{"compound": "hydroxylated (101) face of α-cristobalite SiO2 with 4.9 OH nm⁻² present as single silanols", "system": "band of the O-H stretch of OH bonded to Si (2 modes per cell) at the reacting site before the step O-H* + Si(nPr)Cl3 → O-SiCl3* + C3H8, 1.6 nm² per periodic cell", "method": "GGA-PBEsol", "remark": "not checked against measurements", "IIR per cell (E ⊥ surface) [km/mol]": 3.4}
{"compound": "(111) face of silicon with one hydrogen atom chemisorbed on each outermost atom", "system": "band of the umbrella of CH3 bonded to Si (3 modes per cell) at the reacting site after the step Si-H* + SiMe3(NMe2) → Si-SiMe3* + HNMe2, 1.2 nm² per periodic cell", "method": "r2SCAN+rVV10", "remark": "not checked against measurements; this method's intensities are noisy on Si and Ge, and weak ones by twofold or more; the product may have lower forms", "IIR per cell (E ⊥ surface) [km/mol]": 2.8}